First-principles data

YbSiF₇ in P2₁ | r2SCAN | absolute value of the spin moment μ_S at the Yb site (SOC included): 0.89 μ_B | total spin magnetic moment with spin-orbit coupling: 0.91 μB per formula unit
Nb₄PtC₂ in Cmcm | r2SCAN | average Bader charge of Nb: 1.42 e | average Bader charge of Pt: -1.82 e | average Bader charge of C: -1.92 e